Calculated properties

thermal ALD of Ni on Ni(111) from Ni(tmeda)Cl2, then chd, doses: 10 Pa for 2 s then 100 Pa for 10 s, with 5 s purges, chd: 1,3-cyclohexadiene, tmeda: tetramethylethylenediamine; a mean-field microkinetic model on optB88-vdW//rev-vdW-DF2 (worse than guessing on published processes) (remark: this model missed its lab check; the model has no sink for the precursor's carbon, so any that stays limits growth; self-limited growth); net GPC (Ni, 200 °C): 1.2 atoms/nm²
thermal ALD of NiSi on Ni/Si-terminated NiSi(111) from Ni(dmap)2, then SiH3CH3, doses: 10 Pa for 2 s then 100 Pa for 10 s, with 5 s purges, dmap: 1-dimethylamino-2-propoxide; a mean-field microkinetic model on rev-vdW-DF2 (worse than guessing on published processes) (remark: this model missed its lab check; the precursor already loosens a ligand as it lands; the model has no sink for the precursor's carbon, so any that stays limits growth; saturation is unsure, as dense layers rebuild the surface; no growth of NiSi, with solid C favoured; that may be false, as this functional puts deposition too far uphill; not yet steady); net GPC (Ni, 200 °C): 0.013 atoms/nm²; net GPC (Si, 200 °C): 0.0088 atoms/nm²